DFT results

At the r2SCAN+rVV10 level, a slab of Pca2_1 HfO2(001) in contact on both sides with the Si face of short-circuited NiSi2(001) electrodes (8 cation planes thick, fluorite-type NiSi2 strained to fit the film, abrupt single-domain model, polarization counted from cubic fluorite, planes counted from the interface that the polarization points away from) (remark: not checked against measurements; the electrode is strained by up to 6.7%; an electrode reconstructed) shows a g(E_F) for cation layer 7 of 0.011 per eV per cation and a g(E_F) for cation layer 8 of 0.14 per eV per cation.

At the r2SCAN+rVV10 level, a ferroelectric Pca2_1 HfO2(001) film sandwiched between N-terminated ZrN(111) electrodes under short-circuit conditions (single-domain film with 8 cation layers, abrupt contacts to rock-salt ZrN strained to the film's lattice, zero of polarization at cubic fluorite, first layer at the contact that the polarization points away from) (remark: not checked against measurements; the electrode is strained by up to 6.9%; an electrode reconstructed) shows a g(E_F) for cation layer 7 of 0.00043 per eV per cation and a g(E_F) for cation layer 8 of 0.0066 per eV per cation.

According to r2SCAN+rVV10, (0001)-oriented wurtzite Al0.75Sc0.25N between short-circuited nitrogen-terminated ZrN(111) electrodes (8 cation planes thick, ordered alloy with zigzag chains of the rarer cation, rock-salt ZrN strained to fit the film, single domain, planes counted from the interface that the polarization points away from) (remark: not checked against measurements; an electrode reconstructed; an interface reacted) has a g(E_F) for cation layer 7 of 0.00048 per eV per cation and a g(E_F) for cation layer 8 of 0.0034 per eV per cation.

According to r2SCAN+rVV10, a short-circuited Al(111)/wurtzite Zn0.67Mg0.33O(0001)/Al(111) capacitor (8 cation planes thick, ordered alloy with zigzag chains of the rarer cation, fcc Al strained to fit the film, single domain, planes counted from the interface that the polarization points away from) (remark: not checked against measurements; an electrode reconstructed; an interface reacted) has a g(E_F) for cation layer 7 of 0.036 per eV per cation and a g(E_F) for cation layer 8 of 0.066 per eV per cation.

At the r2SCAN+rVV10 level, an orthorhombic (Pca2_1) Hf0.5Zr0.5O2(001) ferroelectric capacitor with W(110) electrodes at zero bias (8 cation planes thick, ordered alloy, at -2% biaxial strain, bcc W strained to fit the film, abrupt single-domain model, polarization counted from cubic fluorite, planes counted from the interface that the polarization points away from) (remark: not checked against measurements) shows a g(E_F) for cation layer 7 of 0.0068 per eV per cation and a g(E_F) for cation layer 8 of 0.20 per eV per cation.

According to r2SCAN+rVV10, an orthorhombic (Pca2_1) Hf0.5Zr0.5O2(001) ferroelectric capacitor with Rh(110) electrodes at zero bias (8 cation planes thick, ordered alloy, fcc Rh strained to fit the film, abrupt single-domain model, polarization counted from cubic fluorite, polarized from bottom to top, with one O moved from the film's outermost layer into the electrode at the top interface, one per 79 Å², neutral cell, planes counted from the interface that the polarization points away from) (remark: not checked against measurements) has a g(E_F) for cation layer 7 of 0.0056 per eV per cation and a g(E_F) for cation layer 8 of 0.092 per eV per cation.

According to r2SCAN+rVV10, an orthorhombic (Pca2_1) Hf0.5Zr0.5O2(001) ferroelectric capacitor with Mo(110) electrodes at zero bias (8 cation planes thick, ordered alloy, bcc Mo strained to fit the film, abrupt single-domain model, polarization counted from cubic fluorite, with Ta in place of all the outermost cations and 1/2 O added for each outermost cation at its top interface, polarized away from the top interface, planes counted from the interface that the polarization points away from) (remark: not checked against measurements) has a g(E_F) for cation layer 7 of 0.0063 per eV per cation and a g(E_F) for cation layer 8 of 0.14 per eV per cation.

At the r2SCAN+rVV10 level, a shorted capacitor of polar (Pca21) HfO2 (001) between Ir(111) electrodes (8 cation planes thick, fcc Ir strained to fit the film, abrupt single-domain model, polarization counted from cubic fluorite, planes counted from the interface that the polarization points away from) (remark: not checked against measurements; the electrode is strained by up to 6.4%) shows a g(E_F) for cation layer 7 of 0.0050 per eV per cation and a g(E_F) for cation layer 8 of 0.084 per eV per cation.

According to r2SCAN+rVV10, a PbTiO3(001) thin-film capacitor (polar tetragonal P4mm phase) with Ir-terminated IrAl(001) electrodes at zero bias (short circuit) (17 cation layers, TiO2-terminated, CsCl-type IrAl strained to match the film, abrupt interfaces, single domain, layers numbered from the interface the polarization points away from) (remark: not checked against measurements; the electrode is strained by up to 8.3%) has a g(E_F) for cation layer 7 of 1.6e-05 per eV per cation, a g(E_F) for cation layer 8 of 1.2e-05 per eV per cation, a g(E_F) for cation layer 9 of 0.00014 per eV per cation, a g(E_F) for cation layer 10 of 0.00010 per eV per cation, a g(E_F) for cation layer 11 of 0.0055 per eV per cation and a g(E_F) for cation layer 12 of 0.00074 per eV per cation.

At the r2SCAN+rVV10 level, a shorted capacitor of tetragonal (P4mm) PbTiO3 (001) between Pt(001) electrodes (17 cation planes thick, ending in TiO2, fcc Pt strained to fit the film, abrupt single-domain model, with Hf in place of all the outermost cations at its top interface, polarized away from the top interface, planes counted from the interface that the polarization points away from) (remark: not checked against measurements) shows a g(E_F) for cation layer 7 of 1.3e-06 per eV per cation, a g(E_F) for cation layer 8 of 1.2e-07 per eV per cation, a g(E_F) for cation layer 9 of 2e-06 per eV per cation, a g(E_F) for cation layer 10 of 6.5e-07 per eV per cation, a g(E_F) for cation layer 11 of 3.6e-05 per eV per cation and a g(E_F) for cation layer 12 of 1.2e-05 per eV per cation.

According to r2SCAN+rVV10, (0001)-oriented wurtzite-type Al0.75Sc0.25N between Zr-terminated ZrB2(0001) electrodes at zero bias (8 cation planes thick, ordered alloy with zigzag chains of the rarer cation, AlB2-type ZrB2 strained to fit the film, abrupt single-domain model, planes counted from the interface that the polarization points away from) (remark: not checked against measurements) has a g(E_F) for cation layer 7 of 0.0076 per eV per cation and a g(E_F) for cation layer 8 of 0.061 per eV per cation.

At the r2SCAN+rVV10 level, a BaTiO3(001) thin-film capacitor (polar tetragonal P4mm phase) with Ir-terminated IrAl(001) electrodes at zero bias (short circuit) (16 cation planes thick, ending in TiO2 below and BaO above, CsCl-type IrAl strained to fit the film, abrupt single-domain model, polarized toward the top interface, planes counted from the interface that the polarization points away from) (remark: not checked against measurements; the electrode is strained by up to 6.2%) shows a g(E_F) for cation layer 7 of 9.8e-06 per eV per cation, a g(E_F) for cation layer 8 of 1e-07 per eV per cation, a g(E_F) for cation layer 9 of 4e-06 per eV per cation, a g(E_F) for cation layer 10 of 1.4e-07 per eV per cation, a g(E_F) for cation layer 11 of 5e-05 per eV per cation and a g(E_F) for cation layer 12 of 4.1e-06 per eV per cation.